Calculated properties

| Compound | Space group | Case | Method | Remark | Result |
|---|---|---|---|---|---|
| TiPt2SSe5 | P3m1 | - | GFN1-xTB (tight binding) | doubtful: it relaxed to a cell whose proportions differ from the given one's by over 8% | calculated energy gap 0.00 eV |
| tetragonal YAuInGa$_4$ | P4/mmm | - | DFT (r2SCAN) | - | density 7.987 g/cc; mean nearest-neighbour (NN) spacing 2.775 Å; lattice constant a 4.553 Å; lattice parameter c 6.817 Å; ⟨d⟩ from the Au site to its 8 NNs 2.668 Å |
| monoclinic In$_3$GaAlAs$_5$ | Cm | - | DFT-PBEsol | - | compression modulus 61 GPa |
| orthorhombic Sr$_2$ZnO$_3$ | Pnma | under biaxial strain of +1% in the (100) plane | MACE-MPA-0 (machine-learned potential) | - | strain energy 1.209 meV/atom; average in-plane stress (tensile positive) 1.241 GPa |
| RhCuAg4 | Pmmm | - | hybrid DFT (HSE06) | - | magnetic moment 0.16 μB/atom |
| orthorhombic Zr$_2$HgN | Cmcm | - | vdW-DF3-opt1 | - | average volume per atom 16.6 A^3/atom |
| rock-salt ZrN | Fm-3m | -1.5% biaxial strain in the (111) plane | TM | - | bulk resistivity × MFP, basal plane 6.891 10⁻¹⁶ Ω m²; c-axis resistivity–mean free path product 6.776 10⁻¹⁶ Ω m²; strain energy 7.163 meV/atom; average in-plane stress (tensile positive) -6.502 GPa |
| MgMoN2 | P63/mmc | -4.5% biaxial strain in the (10-10) plane, other dimensions held | DFT (r2SCAN) | - | mean nearest-neighbour (NN) spacing 2.054 Å; shortest center-to-vertex distance in the Mo coordination polyhedron 2.060 Å; longest Mo–neighbour distance in the first coordination sphere 2.102 Å |